Calculations on the Y_B defect in cubic BAs in F-43m, cubic (neutral, Y relaxed off-center, resembling a vacancy-interstitial pair) with GGA-PBEsol (remark: from a small supercell, whose images affect the defect strongly) yield a distance r(Y–As) to the 3 nearest As atoms adjacent to Y or to its site before relaxation of 2.49 Å, a spring constant for stretching between yttrium and each of the 3 closest arsenic atoms adjacent to it or to its initial position of 13.8 eV/Å², a distance r(Y–B) to the 3 nearest B atoms adjacent to Y or to its site before relaxation of 2.65 Å, a spring constant for stretching between yttrium and each of the 3 closest boron atoms adjacent to it or to its initial position of 2.7 eV/Å², an Y–As distance (4th nearest As among the neighbors of Y and of its original site) of 2.94 Å and an Y–As stretching force constant for the 4th nearest As among the neighbors of Y and of its initial site of 3.0 eV/Å².